{"compound": "solid Al(NMe3)2Cl2H", "system": "molecular crystal, space group Pnma, 4 formula units per primitive cell", "method": "rev-vdW-DF2", "remark": "this method missed its lab check on differences between like compounds; this functional's sublimation energies depend on the pseudopotentials", "electronic sublimation energy (no vibrational corrections) [kJ mol⁻¹]": 100.9, "ΔH_sub(298 K) estimated as ΔE_static − 2RT [kJ mol⁻¹]": 95.9, "static sublimation energy without molecular relaxation [kJ mol⁻¹]": 102.3, "intramolecular energy change on going from the crystal conformation to the relaxed gas-phase conformation [kJ mol⁻¹]": -1.4}
{"compound": "sublimation Al2(OtBu)6(s) → Al2(OtBu)6(g)", "system": "molecular crystal, space group P-1, 1 formula unit per primitive cell, hypothetical packing copied from the In analogue, an ordered model of a disordered crystal", "method": "rev-vdW-DF2", "remark": "this method missed its lab check on differences between like compounds; this functional's sublimation energies depend on the pseudopotentials", "electronic sublimation energy (no vibrational corrections) [kJ mol⁻¹]": 139.4, "subl. enthalpy (298 K) [kJ mol⁻¹]": 136.3, "static sublimation energy without molecular relaxation [kJ mol⁻¹]": 144.5, "intramolecular energy change on going from the crystal conformation to the relaxed gas-phase conformation [kJ mol⁻¹]": -5.1}
{"compound": "sublimation 1/3 Sn3(Me)6S3(s) → SnC2H6S(g)", "system": "molecular crystal, P43212, Z = 4 (primitive cell)", "method": "rev-vdW-DF2", "remark": "this method missed its lab check on differences between like compounds; this functional's sublimation energies depend on the pseudopotentials", "electronic sublimation energy (no vibrational corrections) [kJ mol⁻¹]": 206.2, "ΔH_sub(298 K) estimated as ΔE_static − 2RT [kJ mol⁻¹]": 201.2}
{"compound": "solid Co2Sn2(Me)6(C2)(CO)6 (C2 has SMILES [C-]#[C-])", "system": "P-1 molecular crystal with 2 formula units in the primitive unit cell", "method": "rev-vdW-DF2", "remark": "this method missed its lab check on differences between like compounds; this functional's sublimation energies depend on the pseudopotentials", "electronic sublimation energy (no vibrational corrections) [kJ mol⁻¹]": 122.7, "ΔH_sub(298 K) estimated as ΔE_static − 2RT [kJ mol⁻¹]": 117.8, "static sublimation energy without molecular relaxation [kJ mol⁻¹]": 132.4, "intramolecular energy change on going from the crystal conformation to the relaxed gas-phase conformation [kJ mol⁻¹]": -9.7}